| crystal | space group | functional | formation energy [eV/atom] | expt. |
|---|---|---|---|---|
| HgPt | P4/mmm | PBE | 0.04 | - |
| orthorhombic tungsten(IV) telluride | - | vdW-DF2 | 0.02 | formation enthalpy = -0.131 eV/atom (single crystal, 298.15 K, fluorine combustion calorimetry) |
| cubic Laves phase Rh<sub>2</sub>La | - | PET-OMat (a learned potential that was trained on PBE), at its own relaxed structure and not DFT's | -0.68 | - |
| SbSBr | Pnma | HSEsol | -0.48 | - |